Crystal  Symmetry  Case  Functional  Remark  Result
CuAuLi8  #88  +1% biaxial strain in the (001) plane  HSE12s  -  volume 17 Å³/atom
K2CdTiO4  #82  -  HSE06 hybrid DFT  doubtful: it relaxed to a cell whose proportions differ from the given one's by over 8%  volume 18 Å³/atom
CaMg2CdTe3Se  #42  -  HSE06 hybrid DFT  -  calculated band gap 1.1 eV
cubic K2TeBr6  Fm-3m  -2% uniaxial strain along [001]  evGW@r2SCAN  -  calculated smallest direct gap 4.097 eV
BeHg2Zn2S5  #20  -  PET-OMAD-S (machine-learned potential)  -  lowest optical phonon at the zone centre (negative if imaginary) 15.70 cm⁻¹
Ag2CdBr2I2  #1  -  DFT (PBEsol)  -  volume 33 Å³/atom
CoMnVS4  #8  spins up-up-down  DFT (PBEsol)  -  largest spin moment on one atom 1.166 μB; energy relative to the parallel start 42.66 meV per Mn atom; density of states within about 0.4 eV of the Fermi level 0.607 states/eV per atom; spin polarisation near the Fermi level -3.51 %
Li2Bi2O2SSe  #99  -  rev-vdW-DF2  -  volume 17 Å³/atom